DFT results

Task: estimate the r2SCAN result for a neutral As-on-Al antisite (next to 3 As and 1 P) in GaAl2As2P (P3m1) (24-atom cell, from the pure elements).
Answer: formation energy 2.82 eV